Q: What does rev-vdW-DF2 give for Ir(C2H4)2(acac) adsorbed on Ir(111) precovered with 11.2 Al per nm² (1.61 nm² cell, acac: acetylacetonate) (remark: the surface itself rearranges; an adsorbed state may be short-lived; the search may have missed a lower arrangement of the layer)?
A: The minimum adsorbate–surface Ir–Al distance is 2.58 Å, the minimum adsorbate–surface O–Al distance is 1.79 Å, the minimum adsorbate–surface C–Al distance is 2.03 Å, the length of the longest Ir-C bond within the adsorbed species is 2.31 Å, the length of the longest C-C bond within the adsorbed species is 1.55 Å and the length of the longest C-O bond within the adsorbed species is 1.55 Å.